VSc2Tl3Se6 (C2/m)
functional: r2SCAN+rVV10
electrons per atom (filled shells, Tl 6s): 1.8
band centre from the Fermi level (filled shells, Tl 6s): -5.22 eV
electrons per atom (filled shells, Tl 6p): 1.0
electrons per atom (filled shells, Sc 3d): 1.6
electrons per atom (filled shells, V 3d): 3.6
band centre from the Fermi level (filled shells, V 3d): -1.87 eV

Mn5Ge3B (P63/mcm)
functional: r²SCAN
electrons per atom (filled shells, Mn 3d): 5.9
band centre from the Fermi level (filled shells, Mn 3d): -2.59 eV
electrons per atom (filled shells, Ge 4s): 1.4
band centre from the Fermi level (filled shells, Ge 4s): -9.82 eV
electrons per atom (filled shells, Ge 4p): 3.1
band centre from the Fermi level (filled shells, Ge 4p): -4.28 eV

Ir6RhFe3 (P2_1/m)
functional: r²SCAN
electrons per atom (filled shells, Fe 3d): 6.5
band centre from the Fermi level (filled shells, Fe 3d): -3.54 eV
electrons per atom (filled shells, Rh 4d): 8.2
band centre from the Fermi level (filled shells, Rh 4d): -3.30 eV
electrons per atom (filled shells, Ir 5d): 7.9
band centre from the Fermi level (filled shells, Ir 5d): -3.57 eV

C13H14BrNO2S2 (P-1)
functional: r2SCAN+rVV10
electrons per atom (filled shells, C 2p): 2.7
band centre from the valence band top (filled shells, C 2p): -5.50 eV
electrons per atom (filled shells, H 1s): 0.6
band centre from the valence band top (filled shells, H 1s): -5.75 eV
electrons per atom (filled shells, O 2p): 4.1
band centre from the valence band top (filled shells, O 2p): -4.94 eV